Computed values

Formula; Functional; Remark; Thermochemical threshold energy at 0 K [eV]
the gas-phase dissociative electron attachment e⁻ + BMeF → BF + CH3⁻; CCSD(T)//ωB97X-D3(BJ); not checked against measurements; 1.93